DFT results

[r²SCAN] LaPtAs (I41md): ΔE_f = -1.45 eV atom⁻¹
[r²SCAN] AgS2 (Pnnm): ΔE_f = -0.08 eV atom⁻¹
[r2SCAN+rVV10] rhombohedral graphitic C3N4: ΔE_f = 0.30 eV atom⁻¹
[r²SCAN] monoclinic Ba2CdZnO4 (No. 8): ΔE_f = -2.11 eV atom⁻¹